Calculated properties

Sr2ZrTiO6 [Fm-3m] by DFT (PBEsol) => bulk elastic modulus 175 GPa
Cd4TeO7 [F-43m] by SevenNet-l3i5 (machine-learned potential) => bulk elastic modulus 98 GPa
InAl$_2$As$_3$ [Cmc2$_1$, No. 36] by DFT (PBE) => bulk elastic modulus 61 GPa
Ga2PAs [P3m1], on the lattice of In2PAs by DFT (PBEsol) => bulk elastic modulus 21 GPa